Calculated properties

Calculations on Ru substituting for Zr in 1T-Te$_2$Zr (space group P$\bar{3}$m1, #164) (on 1 of 9 sublattice sites) with MACE-MPA-0 (machine-learned potential) (remark: doubtful: it includes the strain energy of another functional's geometry) yield an energy of substitution of 2.5 eV.
With LDA, we obtain for Br substituting for B in B$_2$V$_3$ (space group P4/mbm, #127) (on 1 of 12 sublattice sites) (remark: doubtful: it includes the strain energy of another functional's geometry) an energy of substitution of 4.6 eV.
With HSE06, we obtain for vanadium substituting for Ge in thortveitite-type Ge$_2$O$_7$Sc$_2$ (on 1 of 6 sublattice sites) an energy of substitution of -2.5 eV.
With PBEsol, we obtain for Ru substituting for Cr in rock salt CrN (space group Fm$\bar{3}$m, #225) (on 1 of 16 sublattice sites) (remark: not the ground state) an energy of substitution of 2.5 eV.
Calculations on Mn substituting for Cr in CrTa$_3$W$_4$ (space group P4/mmm, #123) (on 1 of 4 sublattice sites) with PBEsol yield an energy of substitution of 0.1 eV.
Calculations on Zn substituting for Ti in 1T-TiS2 (space group P-3m1) (1 in 9) with r2SCAN (remark: doubtful: it includes the strain energy of another functional's geometry) yield an energy of substitution of 5.0 eV.
Calculations on Bi substituting for Te (site 2 of 2) in Ge6SSe3Te2 (space group P3m1) (1 in 6) with PBEsol (remark: doubtful: it relaxed to a cell whose proportions differ from the given one's by over 8%) yield an energy of substitution of 1.0 eV.
Calculations on Cl substituting for S (site 2 of 5) in ordered PbS$_{0.625}$Se$_{0.375}$ (space group Pm, #6) (on 1 of 10 sublattice sites) with MS0 (remark: doubtful: it includes the strain energy of another functional's geometry) yield an energy of substitution of 0.0 eV.
Calculations on Ti substituting for In in GaIn$_6$N$_7$ (space group R$\bar{3}$, #148) (on 1 of 12 sublattice sites) with HSE06 yield an energy of substitution of -2.6 eV.
With PBEsol, we obtain for Cl substituting for Se (site 3 of 7) in ordered ZnS$_{0.125}$Se$_{0.875}$ (space group P3m1, #156) (on 1 of 21 sublattice sites) an energy of substitution of 1.3 eV.
With BEEF-vdW, we obtain for In substituting for Pb in Ca$_5$Pb$_3$ (space group P6$_3$/mcm, #193) (on 1 of 12 sublattice sites) (remark: doubtful: it includes the strain energy of another functional's geometry) an energy of substitution of 0.3 eV.
With r2SCAN, we obtain for S substituting for Sb in InSb (on 1 of 16 sublattice sites) an energy of substitution of -0.3 eV.
Calculations on Cd substituting for Zn in CuNiSrZn (space group R3m, #160) (on 1 of 8 sublattice sites) with vdW-DF2 (remark: doubtful: it includes the strain energy of another functional's geometry) yield an energy of substitution of 0.5 eV.
Calculations on Bi substituting for Ge in Ta3GeN (space group Cmcm) (1 in 6) with HSE06 yield an energy of substitution of 3.0 eV.
Calculations on Sr substituting for Ca in CaAg2Sn (space group Pmmn) (1 in 8) with SevenNet-0 (machine-learned potential) yield an energy of substitution of 0.2 eV.
Calculations on Bi substituting for Pt in PtS (space group P4$_2$/mmc, #131) (on 1 of 16 sublattice sites) with PBEsol yield an energy of substitution of 1.2 eV.